Q: What does transition-state theory on optB88-vdW//r2SCAN+rVV10 (no better than guessing on published processes) give for the initial uptake of bis(ethylcyclopentadienyl)ruthenium after the inhibitor aniline (100 Pa; a full layer wherever it stays) on bare WC(0001), ending in W versus methylated amorphous SiO2 (a model of SiOCH), with 2.8 Si-CH3 and 1.4 OH per nm² (10 Pa precursor partial pressure) (remark: r2SCAN+rVV10 missed its lab check on sticking probabilities; first steps on ideal surfaces, not a film's selectivity; one patch of a glass that a learned potential made; the slab may have a lower form; this approach missed its lab check on selectivity; uptake on SiOCH is rough; uptake on WC(0001) may be too high)?
A: The orders of magnitude in uptake-rate ratio, WC(0001) over SiOCH, at 250 °C is 7.0 and the orders of magnitude in uptake-rate ratio, WC(0001) over SiOCH, at 350 °C is 5.1.